Computed values

Hf-Zr-Fe-Sn compound Hf₃Zr₃FeSn₂ in P6̄2m / DFT (r2SCAN) / quadrupole coupling size (Zr): 26.4 MHz / highest NQR line (Zr): 7.43 MHz / field gradient Vzz (Fe): 6.28 ×10²¹ V/m² / field gradient's asymmetry (Fe): 0.38 / field gradient Vzz (Sn): 13.2 ×10²¹ V/m² / field gradient's asymmetry (Sn): 0.06
Sr-Co-Sn compound Sr₃Co₄Sn₄ in I4̄3m / DFT (r2SCAN) / quadrupole coupling size (Co): 37.0 MHz / highest NQR line (Co): 7.65 MHz / field gradient Vzz (Sn): -17.1 ×10²¹ V/m² / field gradient's asymmetry (Sn): 0.00